{"compound": "Al2TaZn", "space_group": "P4/mmm, #123", "method": "WC", "incompressibility [GPa]": 138}